DFT results

A 2D sheet of NbSe$_{2}$ (space group P6$_{3}$/mmc, #194) (4-layer) was studied in PBE+D3(BJ), where its density of states N(E) averaged over approximately E$_{F}$ ± 0.2 eV equals 0.867 states/eV per atom. An As substitutional on S (AsS) in a sheet of PtSSe (12.5% As doping) was studied in GFN1-xTB (tight binding), where its density of states N(E) averaged over approximately E$_{F}$ ± 0.4 eV equals 0.232 states/eV per atom. Within GGA-PBE, the (11-20) surface of In2SbBi (space group R3m) (9.5 Å film) is found to have a surface energy σ of 0.29 J/m^2. AuCuIn$_{2}$ (space group P-3m1, #164) was studied in GGA-PBEsol, where its density of states N(E) averaged over approximately E$_{F}$ ± 0.4 eV equals 0.411 states/eV per atom. Within vdW-DF-C09, the (100) surface plane of ZrTi$_{5}$N$_{6}$ (space group C2/m, #12) (19.2 Å thick film) (remark: doubtful: it includes the strain energy of another functional's geometry) is found to have a surface energy σ of 2.10 J/m^2. The (010) surface plane of Pt$_{2}$GeSi (space group Pmc2$_{1}$, #26) (18.3 Å thick film) was studied in GGA-PBE, where its surface energy σ equals 1.61 J/m^2. MgHgZnS$_{3}$ (space group P3m1, #156) was studied in GGA-PBEsol, where its lattice parameter a equals 3.971 Å, its lattice parameter c equals 9.815 Å, its density equals 4.788 g/cm3, its average nearest-neighbor distance ⟨d$_{NN}$⟩ equals 2.403 Å and its closest atom–atom distance equals 2.322 Å. CdZn2SeTe2 (space group P3m1) was studied in GGA-PBEsol, where its lowest optical phonon frequency at Γ (imaginary shown as negative) equals 29.62 1/cm. Within GGA-PBEsol, a 2D sheet of W$_{2}$MoS$_{4}$Se$_{2}$ is found to have a CBM effective mass of 0.44 m₀. Ge$_{3}$Si$_{3}$N$_{8}$ (space group Imm2, #44) was studied in HSE06@PBE, where its computed E$_{g}$ equals 3.40 eV. The (100) surface plane of AlGaN$_{2}$ (space group P-4m2, #115) (11.0 Å thick film) was studied in GGA-PBE, where its electron affinity equals 3.55 eV. The (11-20) surface plane of hexagonal close-packed Lu (8.8 Å thick film) was studied in GGA-PBE, where its surface energy σ equals 1.13 J/m^2. Within r²SCAN, Cd substituting for In in In (space group Fm-3m) (1 in 27) is found to have a density of states N(E) averaged over approximately E$_{F}$ ± 0.4 eV of 0.430 states/eV per atom. tetragonal SiS$_{2}$ (space group I-42d, #122) was studied in GLLB-SC, where its computed direct gap E$_{g}$,dir equals 5.581 eV. Within r²SCAN, a neutral N monovacancy (VN) (next to 6 Ti) in Zr$_{2}$Ti$_{2}$CN$_{3}$ (space group R3m, #160) (32-atom cell, chemical potentials of the pure elements) is found to have a formation enthalpy of 2.87 eV. Within PET-OMat-S (machine-learned potential), an In substitutional on Cd (InCd) (12-fold site) in KCd$_{13}$ (space group Fm-3c, #226) (1/26 substitution) is found to have a substitution energy E$_{sub}$ of 0.08 eV. Within GGA-PBEsol, CoIr$_{2}$Al$_{3}$ (space group P-3m1, #164) is found to have a product of resistivity and electron mean free path, averaged over directions of 19.06 10⁻¹⁶ Ω m², an in-plane ρλ product of 18.90 10⁻¹⁶ Ω m², a ρ$_{0}$ × λ (∥ c) of 19.40 10⁻¹⁶ Ω m², a CoAl–IrAl mixing energy (Pm-3m endmembers as reference) of 3.893 meV atom⁻¹, a ν$_{VRH}$ of 0.301 and a polycrystalline longitudinal sound velocity of 5.694 km s⁻¹. Within GGA-PBE, Ga2Sc3InN6 (space group Cm) is found to have a hole eff. mass (directional harmonic avg.) of 0.656 m₀. A Zr substitutional on W (ZrW) in TaWMoN$_{3}$ (space group P3m1, #156) (1/4 substitution) was studied in GGA-PBE (remark: doubtful: it includes the strain energy of another functional's geometry), where its substitution energy E$_{sub}$ equals -3.56 eV. An Al substitutional on Cu (AlCu) (site 1 of 5) in MgCu$_{5}$S$_{6}$ (space group Cm, #8) (10% Al doping) was studied in GGA-PBE, where its lattice parameter a equals 14.05 Å, its unit-cell parameter b equals 3.752 Å, its lattice parameter c equals 8.966 Å, its ⟨d⟩ from the doped site to its 4 NNs equals 2.295 Å and its atomic volume change ΔΩ/Ω$_{0}$ equals 1.302 %. Within PBE0@PBE, a neutral Te-site vacancy (V_Te) (site 4 of 4) in a sheet of Bi2Sb2SeSTe4 (20-atom simulation cell) (remark: doubtful) is found to have a valence band maximum below the vacuum level of 5.65 eV. RbKCl$_{2}$ (space group P4/mmm, #123) was studied in HSE06@PBE, where its computed direct gap E$_{g}$,dir equals 6.163 eV. Hf substituting for Zr (next to 2 C and 4 N) in Zr2CN (space group P4/mmm) (1 in 16) was studied in GGA-PBEsol, where its lattice parameter a equals 3.259 Å, its lattice parameter c equals 4.602 Å, its ⟨d⟩ from the doped site to its 6 NNs equals 2.282 Å and its atomic volume change ΔΩ/Ω$_{0}$ equals -0.217 %. The (100) surface of CoNiGeSi (space group P21) (13.7 Å film) was studied in GGA-PBEsol (remark: doubtful: it includes the strain energy of another functional's geometry), where its surface energy σ equals 1.47 J/m^2.